DFT results

1. gas-phase dissociative ionization e⁻ + ZnH(SMe) → ZnH + SMe⁺ (rearranged) + 2 e⁻: r2SCAN-D4//ωB97X-D3(BJ) (remark: not checked against measurements) thermochemical threshold Eth(0 K) 11.24 eV
2. amorphous InGaZnO4 surface at a coverage of 6.9 OH per nm², N atom (in C6H19N3OTa; bonded to 2 C and Ta, and to Ga of the surface) of the adsorbed product of the step O-Ta(NMe2)4* + H2O → O-Ta(NMe2)3(OH)* + HNMe2 (earlier: Ta(NMe2)5 binds at O-H and loses NMe2 as HNMe2), adsorbed at a surface density of 0.86 × 10¹⁴ per cm²: r2SCAN ΔSCF on r2SCAN+rVV10 geometries (remark: not checked against measurements; one small patch, and a learned potential made the glass; the surface is metastable, as it has a lower form; the product may have lower forms) nitrogen 1s core-level binding-energy shift relative to N bonded to 2 C and Ta in gaseous Ta[N(CH3)2]5, mean of 5 atoms of this kind 0.30 eV, initial-state effect on the N 1s CLBE shift, referenced to N bonded to 2 C and Ta in Ta(NMe2)5 vapor, mean over 5 such atoms 1.04 eV, final-state (screening) part of the N 1s shift relative to N bonded to 2 C and Ta in gaseous Ta(NMe2)5, a mean over 5 such atoms -0.74 eV
3. reaction Mo((CH3)3CN)2Cl* + Al(CH3)3Cl* → Mo((CH3)3CN)2(CH3)Cl* + Al(CH3)2Cl* on Mo(110): optB88-vdW//rev-vdW-DF2 (remark: this method puts whole depositions too far uphill; a pose with a barely broken bond is lower; a ligand is bound by another atom than usual) reaction energy at infinite separation of the adsorbed species -0.79 eV
4. zinc-blende GaAs (F-43m), Ga on As's site next to Si on As's site, charge +1, spin 1, about Cs symmetry, nucleus: As with 4 Ga at 2.43 to 2.47 Å, 4.03 Å from the atom with the most spin, mean of 2 alike: DD-PBE0 on HSE06 geometries (remark: the ground state is unsure; the isotropic part lacks core polarization) A_iso(⁷⁵As) 11.6 MHz, ⁷⁵As anisotropic hyperfine constant b (A∥ = a + 2b) 8.57 MHz
5. monoclinic zirconia (P21/c), cobalt interstitial, minimum-energy geometry along the jump path: HSE06 hybrid DFT (remark: a rival form or path lies close; not checked against measurements) relaxation volume at charge +2, Fermi level at the top of the valence band 5.9 Å^3, relaxation volume for q = +2, EF at the CBM 4.7 Å^3
6. monoclinic hafnium oxide (P21/c), defect pair of a sulfur dopant on an oxygen site and the hydrogen interstitial, ground-state configuration in each charge state: DD-r2SCAN (remark: not checked against measurements) P_min (q = -1, EF at VBM), lowest principal value of the elastic dipole tensor Pij (P > 0 for expansion) 1.7 eV, intermediate principal component of the defect elastic dipole in charge state -1, Fermi energy at the valence-band maximum, positive for a defect that expands the host 11.1 eV, elastic dipole tensor, max. principal value (q = -1, EF at VBM, > 0 for expansion) 22.6 eV
7. free-standing Hf0.5Zr0.5O2 slab (parent phase: tetragonal P42/nmc, orientation: (101), cation layers: 6), 3.6 × 3.6 × 5.2 Å indexing cell, Hf,Zr alternating planes, bare, 1 Ba_Hf with 1 V_O per 45 Å² cell, dopants in the sub-surface cation layer: PBEsol on r2SCAN+rVV10 geometries (remark: the same calculation in r2SCAN+rVV10 missed its lab check; the doped film is only metastable; includes the doped film's leaving its phase with the dopants in the middle) ΔE(Ba, middle → segregated site), negative if favorable -0.217 eV per Ba
8. clean platinum (111) surface, ordered monolayer of the alcohol C12H26O (R-OH → RO* + ½ H2, R = dodecyl), grafting density 3.75 molecules/nm², 1 per simulation cell: rev-vdW-DF2 (remark: this kind of calculation missed its lab check; such tilts were far too large) tail-group tilt (from surface normal) 49 degrees
9. ZnTe (zinc telluride) (F-43m), Cd_Zn substitutional defect at a 30° Shockley partial with Te core, Burgers vector 1/6⟨112⟩, line direction ⟨110⟩, glide plane (111), lowest-energy core found, one defect per 17.3 Å of line: dielectric-dependent r2SCAN hybrid on r2SCAN geometries (remark: the same calculation in r2SCAN missed its lab check in Si) Eb to the dislocation (q = 0, Eb > 0 attractive) 0.19 eV
10. loss of one I atom from adsorbed SiH3I to the surface, forming SiH3* and I*, on Si-terminated Mo5Si3(110): harmonic transition-state theory on RPBE//rev-vdW-DF2 (remark: it probably has a faster way to split; only an estimate, as no saddle converged) 200 °C forward rate constant, log10(k/s⁻¹) 7.6, 300 °C forward rate constant, log10(k/s⁻¹) 8.4, 400 °C forward rate constant, log10(k/s⁻¹) 9.0, log10 of the reverse reaction rate per site in s⁻¹ at unit coverages and 300 °C -0.8, log10 of the reaction probability per incident gas molecule at 300 °C -3.7
11. Cr on 1L 1T-PtS2 (one adsorbed atom): r2SCAN+rVV10 nearest S neighbor distance at the minimum-energy binding site 2.40 Å, adatom height at the lowest-energy site, relative to the outermost atom of the clean surface 1.40 Å, net Bader charge at the lowest-energy adsorption site 0.92 e, adatom local spin magnetic moment, magnitude, by Hirshfeld analysis at the energetically most favorable site 4.33 Bohr magnetons
12. hexagonal La2O3(0001) hydroxylated to 10.0 OH groups per nm², band of the antisymmetric La-O stretch of O bonded to three La and Mo (mixed with the bend of OH bonded to three La; skeletal bend at Mo bonded to Cl and four O; one mode per cell) at the reacting site after the step O-H* + MoO2Cl2 → O-MoO2Cl* + HCl, lateral cell size 1.2 nm²: r2SCAN+rVV10 (remark: one of several forms of this termination; the product may have lower forms; less sure, as it couples to atoms that were held) relative contribution of the named vibration to the band 31 %